Calculated properties

1. erbium-doped Hf₀.₅Zr₀.₅O₂, antipolar orthorhombic phase (Pbca), 6.25% of cation sites doped, 1.56% of oxygen sites vacant as compensation, film constrained in plane to the (001) net of the polar phase, biaxially strained by 0%, own lowest-energy orientation, alloy modeled by one Hf₁₅Zr₁₅Er₂O₆₃ SQS: r²SCAN+rVV10 mean Bader charge on Er atoms 2.20 e, mean Bader charge on Hf atoms 2.73 e, mean Bader charge on Zr atoms 2.69 e, mean Bader charge on O atoms -1.36 e